DFT results

With GGA-PBEsol, we obtain for K₂AgNbO₄ (potassium silver niobium oxide) (space group I4̄) an atomic volume of 19 Å^3/atom.
With PET-OMAD-S (machine-learned potential), we obtain for Al2AsSb (space group Pmm2) a formation energy from the elements of -0.3 eV atom⁻¹.
Calculations on ordered CsBa₀.₇₅Sr₀.₂₅Bi (space group I4̄2m) with r²SCAN (remark: doubtful) yield a directionally averaged hole effective mass (harmonic mean) of 0.966 m_e.
With HSE06, we obtain for Na2VI3F (space group Immm) a magnetization M of 0.4 Bohr magnetons per atom.
With SCAN+rVV10, we obtain for SbAlF₆ (space group R3̄) an effective mass of electrons of 0.99 m_e.
With PET-MAD-S 1.6 (machine-learned potential), we obtain for ordered Mg₀.₅Hg₀.₂₅Zn₀.₂₅S (space group P4̄m2) (remark: without LO-TO splitting) a highest Γ-point phonon frequency of 399 1/cm.
With SevenNet-0 (machine-learned potential), we obtain for the Zr-Mo compound Zr₃Mo (space group Immm) (remark: doubtful: it relaxed to a cell whose proportions differ from the given one's by over 8%; without LO-TO splitting) a highest Γ-point phonon frequency of 179 1/cm.
Calculations on BeAg₂SnTe₄ (beryllium silver tin telluride) (space group I4̄2m) with GGA-PBEsol yield a calculated band gap of 0.0 eV.
Calculations on AgZn₂BO₄ (space group I4̄2m) with GGA-PBEsol yield an effective mass of electrons of 0.27 m_e.
Calculations on CuAg₂C₃N₃SeS₂ (space group Cm) with GGA-PBEsol yield a longitudinal wave velocity of the polycrystalline aggregate of 3.867 km s⁻¹, a speed of sound (shear waves, polycrystal) of 1.646 km s⁻¹ and a Θ_D (elastic) of 201.7 K.
With MS0, we obtain for NaCaP (sodium calcium phosphide) (space group F4̄3m) an effective mass of electrons of 0.66 m_e.
Calculations on GeH3Cl (space group Cmc21) (at 4.5 GPa) with HSE06+D3 yield a calculated band gap of 5.9 eV.
With TASK, we obtain for CaMg₂AsBi (space group P3m1) a directionally averaged hole effective mass (harmonic mean) of 0.295 m_e.
Calculations on ordered In₀.₄Ga₀.₆As (space group I4̄m2) with HSE06 yield an atomic volume of 25 Å^3/atom.
With r²SCAN, we obtain for BaCuSn3 (space group I4mm) (+1% biaxial strain in the (100) plane) a DOS within ~0.2 eV of E_F of 0.238 states/eV per atom, an E_strain of 1.159 meV atom⁻¹ and a ⟨σ_∥⟩ (tension positive) of 0.584 GPa.
Calculations on MnPbO₃ (manganese lead oxide) (space group R3̄) with BLYP yield a calculated band gap of 1.7 eV.
Calculations on Sn2S3Te (space group P-3m1) (+1% biaxial strain in the (0001) plane, other dimensions held) with SevenNet-0+D3(BJ) (machine-learned potential) (remark: without LO-TO splitting) yield a highest Γ-point phonon frequency of 257 1/cm.
With HSE06, we obtain for the Ru-Rh-Sn compound RuRh₃Sn₈ (space group P422) an atomic volume of 19 Å^3/atom.
With r²SCAN, we obtain for the Zr-Cu-Pd-Al compound Zr₄CuPd₃Al₄ (space group P2/m) an atomic volume of 17 Å^3/atom.
With BEEF-vdW, we obtain for NiBiTe (nickel bismuth telluride) (space group P3m1) a DOS within ~0.4 eV of E_F of 0.494 states/eV per atom.
Calculations on FrBrCl (space group C2/m) (at p = 4 GPa) with r²SCAN yield a lowest zone-center optical phonon frequency (negative if imaginary) of 21.00 1/cm, an average high-frequency dielectric constant of 3.803 and a n_avg (long-wavelength limit, mean over directions) of 1.950.
Calculations on PbHg₂ZnSe₄ (lead mercury zinc selenide) (space group Pm) with SCAN (remark: doubtful: it includes the strain energy of another functional's geometry) yield a formation energy from the elements of -0.3 eV atom⁻¹.
Calculations on Sc₂YN₃ (scandium yttrium nitride) (space group P3̄m1) with r²SCAN (remark: without LO-TO splitting) yield a highest Γ-point phonon frequency of 634 1/cm.
Calculations on CsCl-type ZrZn with r²SCAN yield a formation energy from the elements of -0.3 eV atom⁻¹.
Calculations on the Pb-Sn compound PbSn (space group R3̄m) (under uniaxial strain of -2% in the [11̄00] direction) with r²SCAN yield an atomic volume of 38 Å^3/atom.
With PET-OMat-S (machine-learned potential), we obtain for inverse Heusler Fe2CoSi (space group F-43m) (-0.75% biaxial strain in the (001) plane) (remark: without LO-TO splitting) a highest Γ-point phonon frequency of 323 1/cm.
With GGA-PBEsol, we obtain for SrIn₂O₄ (strontium indium oxide) (space group Pnma) (remark: without LO-TO splitting) a highest Γ-point phonon frequency of 586 1/cm.
With WC, we obtain for CaMg2PAs (space group P3m1) a formation energy from the elements of -1.0 eV atom⁻¹.
Calculations on SnPbTi₂O₆ (tin lead titanium oxide) (space group I4mm) with PET-OMAD-S (machine-learned potential) yield a compression modulus of 70 GPa.
Calculations on PbCd₃Se₃S (space group Cm) with r²SCAN yield an average bond length from Se to its 4 closest atoms of 2.732 Å and an average bond length from S to its 4 closest atoms of 2.637 Å.
With GGA-PBEsol, we obtain for CsBi2F7 (space group Cmmm) (at 7.5 GPa) a lowest zone-center optical phonon frequency (negative if imaginary) of -123.7 1/cm, an average high-frequency dielectric constant of 3.057 and a n_avg (long-wavelength limit, mean over directions) of 1.748.
With RPA@r2SCAN, we obtain for LiZn₂ScO₄ (lithium zinc scandium oxide) (space group I4̄2m) a formation energy from the elements of -2.4 eV atom⁻¹.